DFT results

We ran RPBE//r2SCAN+rVV10 on the reaction N2H4(g) + C2H5* → N2H3* + C2H6(g) (exchange with a surface group; the molecule's H atom bonds to the surface group's C atom, and the rest of the molecule stays on the surface) at a surface Al atom on AlN(0001) surface, elsewhere covered by H (H on three top atoms in four, a neighbouring Al bears H, 1.00 nm² cell) (remark: not checked against measurements; the surface rearranged as it relaxed) and found that its forward barrier from the adsorbed state is 1.60 eV, its TS energy relative to isolated reactants is -0.01 eV and its E_a,rev (from adsorbed products) is 2.24 eV.
We ran HISS on defect complex of an oxygen vacancy and an added sulfur atom near the a-SiO2/a-InGaZnO4 heterointerface (6.4 Å deep in a-InGaZnO4, measured from interface 1) (remark: one site in one model; one charge is only metastable; the glass itself may hold the carrier; the passivant doesn't stay bonded at the defect; includes a wider rearrangement of the stack; an unsure charge correction; the same calculation in HSE06 missed its lab check) and found that its +6/+5 CTL referenced to the VBM of amorphous InGaZnO4 is 3.94 eV.
We ran PBEsol on rescaled r2SCAN geometries on N_i in W2C (P-31m) (preferred site, N from NH3 with H2 evolution) (remark: not checked against measurements; the lowest interstitial has a host atom off its site, which may take a high barrier to reach; in the undisturbed crystal it would dissolve less, bind to vacancies more strongly and perhaps move faster) and found that its E_sol (no ZPE) is 1.83 eV and its impurity solution energy after r2SCAN zero-point correction is 1.42 eV.
We ran PBEsol on the band of the symmetric N-C stretch of CH3 bonded to N (one mode per cell) at the reacting site after the step SiMe3(NMe2) → SiMe3* + NMe2* on bare monoclinic ZrO2(-111) (1.3 nm² cell) (remark: not checked against measurements; the product may have lower forms) and found that its infrared band strength per cell for out-of-plane polarisation is 13 km/mol.
When Au_i in 4H-SiC (4H polytype, charge 0, spin 1/2, about C1 symmetry, nucleus: C with 4 Si at 1.83 to 1.90 Å, 1.83 Å from the atom with the most spin) is calculated with r2SCAN on HSE06 geometries (remark: this charge is never the stable one; in a test radical the isotropic part was over 25% off the all-electron value), the isotropic ¹³C hyperfine coupling constant is 36.1 MHz and the dipolar ¹³C hyperfine coupling constant T (A∥ = a_iso + 2T) is 4.27 MHz.
When substitutional Mo on Si sites at the (112)[1-10] symmetric tilt grain boundary of C11b-WSi2 (ground-state solute position, one solute per 0.82 nm² of boundary) is calculated with r²SCAN, the closest Mo-Si separation at the solute atom is 2.40 angstrom, the closest Mo-W separation at the solute atom is 2.60 angstrom, the Bader charge of solute Mo is 0.38 e, the on-site moment of the Mo solute by Hirshfeld population analysis is 0.00 μB and the volume of the Voronoi polyhedron around the Mo solute is 16.1 Å³.
When the aqueous equilibrium [Ag(C3H4N2)(H2O)2]⁺ + C3H4N2 ⇌ [Ag(C3H4N2)2]⁺ + 2 H2O (ligand, in any protonation state: imidazole) is calculated with PBE0-D3(BJ)/SMD//B3LYP-D4 with 12 explicit outer waters (remark: the same calculation in ωB97M-V/SMD missed its lab check; the method's mean absolute error on like measurements is 3.3 log units), the decadic logarithm of the complexation constant at 25 °C is 6.8.
When Mg_i in ordered AlSb0.75As0.25 (P-43m) (ordered alloy) is calculated with DD-RSH-CAM (remark: a further charge may be stable; a lower state may be missing; this method missed its lab check), the highest thermodynamically stable charge state is 2 e.